First-principles data

Within r2SCAN+rVV10 shifted to the HSE06 gap, monoclinic C₁₄H₁₃NO₇ [P2₁, no. 4] is found to have a RI (long-wavelength limit) of 1.80, a high-frequency dielectric constant of 3.23, an index of refraction at 589 nm of 1.89, a zero-frequency electronic birefringence Δn(0) of 0.327, a birefringence at 589 nm of 0.413 and a reciprocal dispersive power of 9.6.
Within r2SCAN+U shifted to the HSE06 gap, Sr3CrSbO7 [I4mm] is found to have a RI (long-wavelength limit) of 1.94, a high-frequency dielectric constant of 3.78, an index of refraction at 589 nm of 1.99, a zero-frequency electronic birefringence Δn(0) of 0.031, a birefringence at 589 nm of 0.039 and a photon energy hν at the 1 per micron onset of direct absorption of 3.81 eV.
Within r2SCAN shifted to the HSE06 gap, NaSCN [Pnma] is found to have a RI (long-wavelength limit) of 1.77, a high-frequency dielectric constant of 3.12, an index of refraction at 589 nm of 1.81, a zero-frequency electronic birefringence Δn(0) of 0.431, a birefringence at 589 nm of 0.476 and a reciprocal dispersive power of 26.
rhombohedral Rb₃Y₃PtO₈ [R-3m, no. 166] was studied in r2SCAN shifted to the HSE06 gap, where its RI (long-wavelength limit) equals 1.88, its high-frequency dielectric constant equals 3.54, its index of refraction at 589 nm equals 1.92, its zero-frequency electronic birefringence Δn(0) equals 0.124, its birefringence at 589 nm equals 0.140 and its reciprocal dispersive power equals 29.